DFT results

DFT (r2SCAN) predicts that Sc₂TeSe₂ [R3̄m] has a density of 4.56 g/cm³ and a cohesive energy of 4.79 eV/atom.
DFT (r2SCAN) gives K₈Sc₉Zr₁₈O₁₈N₁₈ [Cm] a density of 5.18 g/cm³, an energy above competing phases of 45 meV/atom, a cohesive energy of 6.46 eV/atom and a states at Fermi level of 0.15 per eV per atom.
DFT (r2SCAN) gives Ir₃Si [P4/mbm] a density of 18.35 g/cm³, an energy above competing phases of 38 meV/atom, a cohesive energy of 6.87 eV/atom and a states at Fermi level of 0.31 per eV per atom. As measured, Ir3Si (SeTl type, I4/mcm) has a density of 18.52 g/cm³.
DFT (r2SCAN) predicts that Na2Ba4Ca3MgB6N12 [Cm] has a density of 3.78 g/cm³, an energy above competing phases of 31 meV/atom and a cohesive energy of 5.20 eV/atom.
DFT (r2SCAN) predicts that Hf₂WC₃ [Immm] has a density of 13.75 g/cm³, an energy above competing phases of 102 meV/atom, a cohesive energy of 7.94 eV/atom and a states at Fermi level of 0.28 per eV per atom.
r2SCAN+rVV10 predicts that Ca₃Sc₈In₃S₁₆ [C2/m] has a density of 3.38 g/cm³, an energy above competing phases of 65 meV/atom, a cohesive energy of 5.22 eV/atom and a states at Fermi level of 0.22 per eV per atom.
DFT (r2SCAN) predicts that LiTcO₄ [Cmcm] has a density of 3.58 g/cm³, an energy above competing phases of 6 meV/atom and a cohesive energy of 4.99 eV/atom.
r2SCAN+rVV10 predicts that BeSiP2 [Pna21] has a density of 2.48 g/cm³, an energy above competing phases of 13 meV/atom and a cohesive energy of 4.39 eV/atom.
DFT (r2SCAN) gives Y₂AlSi [P2₁/m] a density of 4.11 g/cm³, an energy above competing phases of 5 meV/atom, a cohesive energy of 4.86 eV/atom and a states at Fermi level of 0.35 per eV per atom.
DFT (r2SCAN) gives Sr₂NF [Pnma] a density of 4.62 g/cm³, an energy above competing phases of 31 meV/atom and a cohesive energy of 4.36 eV/atom.
DFT (r2SCAN) predicts that La₃GaOS₅ [Pnma] has a density of 5.00 g/cm³, an energy above competing phases of -10 meV/atom and a cohesive energy of 5.58 eV/atom.
DFT (r2SCAN) gives Er2Pd6Be [Fm-3m] a density of 11.33 g/cm³, an energy above competing phases of -68 meV/atom and a states at Fermi level of 0.27 per eV per atom.
DFT (r2SCAN) gives ilmenite CdSnO₃ [R3̄] a density of 7.13 g/cm³, an energy above competing phases of 1 meV/atom and a cohesive energy of 4.21 eV/atom. In the lab, CdSnO3 (perovskite type, Pnma) shows a density of 7.615 g/cm³ (X-ray cell volume).
DFT (r2SCAN) predicts that IrS₂ [P1̄] has a density of 7.52 g/cm³, an energy above competing phases of 101 meV/atom, a cohesive energy of 4.76 eV/atom and a states at Fermi level of 0.12 per eV per atom. In the lab, IrS2 (Pnma) shows a density of 8.43 g/cm³ (300 K) and a cohesive energy of 4.77 eV per atom.
DFT (r2SCAN) gives Ba₄Sb₂O [I4mm] a density of 5.23 g/cm³, an energy above competing phases of -60 meV/atom and a cohesive energy of 4.09 eV/atom.
DFT (r2SCAN) gives Ga₉Ge₂BiAs₆ [C2] a density of 5.56 g/cm³, an energy above competing phases of 64 meV/atom, a cohesive energy of 3.18 eV/atom and a states at Fermi level of 0.22 per eV per atom.
DFT (r2SCAN) predicts that LiPt₄ [P6₃/mmc] has a density of 12.48 g/cm³, an energy above competing phases of 469 meV/atom, a cohesive energy of 4.78 eV/atom and a states at Fermi level of 0.94 per eV per atom.
DFT (r2SCAN) gives Ti₂TaGa₂C₂ [P3̄m1] a density of 7.55 g/cm³, a cohesive energy of 6.19 eV/atom and a states at Fermi level of 0.43 per eV per atom.
r2SCAN+U predicts that V₂O₅ [C2/m] has a density of 3.38 g/cm³. Experimentally, V2O5 (rhombic, Pmmn) has a density of 3.357 g/cm³ (291 K).
r2SCAN+rVV10 gives Ag₂HgGeTe₄ [Pmn2₁] a density of 6.57 g/cm³, a cohesive energy of 2.73 eV/atom and a states at Fermi level of 0.004 per eV per atom.
DFT (r2SCAN) predicts that Si₄O₅(PO₄)₂ [P1] has a density of 2.32 g/cm³, an energy above competing phases of 25 meV/atom and a cohesive energy of 6.01 eV/atom.
DFT (r2SCAN) predicts that Pa₃AsN₄ [Cmcm] has a density of 10.16 g/cm³, an energy above competing phases of -69 meV/atom and a cohesive energy of 7.05 eV/atom.
DFT (r2SCAN) predicts that Cs₂Ni(CN)₄ [C2/m] has a density of 2.78 g/cm³, an energy above competing phases of 55 meV/atom and a cohesive energy of 5.27 eV/atom.
DFT (r2SCAN) predicts that MnFe6Al [Cmmm] has a density of 7.24 g/cm³, an energy above competing phases of 71 meV/atom, a cohesive energy of 4.38 eV/atom and a states at Fermi level of 0.46 per eV per atom.
DFT (r2SCAN) gives NbRh₃Ga₂ [P4/nmm] a density of 10.43 g/cm³, an energy above competing phases of 5 meV/atom, a cohesive energy of 5.43 eV/atom and a states at Fermi level of 0.20 per eV per atom.
r2SCAN+rVV10 gives Al₂Te₂S [P3̄m1] a density of 3.79 g/cm³ and a cohesive energy of 3.75 eV/atom.
r2SCAN+rVV10 predicts that Li6LaSb2As [R3m] has a density of 4.25 g/cm³, an energy above competing phases of 12 meV/atom and a cohesive energy of 3.20 eV/atom.
DFT (r2SCAN) predicts that CsBaSr₂Ge₄ [Pmmn] has a density of 4.71 g/cm³, an energy above competing phases of 40 meV/atom, a cohesive energy of 3.31 eV/atom and a states at Fermi level of 0.30 per eV per atom.
DFT (r2SCAN) gives RbNaCuP [Pmmn] a density of 3.41 g/cm³, an energy above competing phases of 79 meV/atom and a cohesive energy of 2.63 eV/atom.
r2SCAN+rVV10 predicts that LiCd2Zn2AlS6 [P1] has a density of 3.77 g/cm³, an energy above competing phases of 21 meV/atom and a cohesive energy of 3.53 eV/atom.
DFT (r2SCAN) predicts that YNbN₂ [Pnma] has a density of 6.92 g/cm³, an energy above competing phases of 40 meV/atom, a cohesive energy of 6.64 eV/atom and a states at Fermi level of 0.21 per eV per atom.
optB86b-vdW predicts that alpha-SnSe has a density of 6.08 g/cm³ and an energy above competing phases of -91 meV/atom. When it is measured, the density is 6.18 g/cm³ (orthorhombic).